Calculated properties

Ti3TaMo8 (001) surface in Immm, orthorhombic, d_slab = 4.8 Å by PBEsol+DMFT -> largest lasting moment of a d shell in the paramagnet 0.317 μB, largest instantaneous moment of a d shell 1.893 μB, mass enhancement of the quasiparticles 1.226
TlTaSe3 (001) surface in Pnma, orthorhombic, d_slab = 7.4 Å by DFT-r2SCAN -> ionization energy 5.30 eV
SiSn in Imm2, neutral Si vacancy (site 4 of 5), 30-atom cell, Sn-rich by PET-OMAD-S (machine-learned potential) -> defect formation energy 1.35 eV
PtZnIn, (110)-oriented film, thickness ≈ 11 Å, Ga substituted for the outermost In by DFT-PBEsol (remark: doubtful: the k-mesh, or the interpolation on it, may be too coarse) -> work function 4.45 eV
Sc5PBi2As2 in Imm2, orthorhombic by DFT-PBEsol -> volume 22.0 Å³/atom
ZrAuIn in P6_3mc, hexagonal by TM -> density of states within about 0.2 eV of the Fermi level 0.297 states/eV per atom
TiNb3Ga2 (010) surface in Cmmm, orthorhombic, d_slab = 13.0 Å by DFT-PBEsol -> surface energy 1.84 J/m2
SrCa2Zn2 (100) surface in Cmmm, orthorhombic, d_slab = 6.6 Å by r2SCAN+SOC -> work function 2.66 eV
aragonite (CaCO3), (001) slab, d_slab = 15.9 Å by HISS -> theoretical band gap 6.37 eV
CaSn3Se4 in Pm-3m by DFT-r2SCAN -> density 5.453 g/cm³, mean distance to the nearest neighbour 3.004 Å, lattice constant a 6.008 Å, mean distance from Sn to its 6 nearest neighbours 3.004 Å, mean distance from Ca to its 6 nearest neighbours 3.004 Å
Hf4S4SeTe3 in P3m1, La substituting for Hf (next to 3 S and 3 Se), 1 in 12 by rev-vdW-DF2 (remark: doubtful: it includes the strain energy of another functional's geometry) -> substitution energy -0.15 eV
Sc5S2 in C2/c, (001) surface, 9.3 Å film by r2SCAN+D3(BJ)-ATM -> work function 3.38 eV
HfInSe2 (11-20) surface in R3m, rhombohedral, d_slab = 5.4 Å by MS0 -> theoretical band gap 0.00 eV
scheelite-type LuVO4 in I41/a, (101) surface, 4.5 Å film by DFT-PBEsol -> electron affinity 3.68 eV
CuGaCl2I2 in P1, triclinic, Se substitutional on Cl (site 1 of 2), 1 in every 12 substituted by GW (G0W0 from r2SCAN) -> theoretical widest gap near the Fermi level 2.027 eV, theoretical gap between filled and empty levels 1.625 eV
La2Zr2BiSb in Fmm2 by PET-OMat-S (machine-learned potential) -> volume 28.8 Å³/atom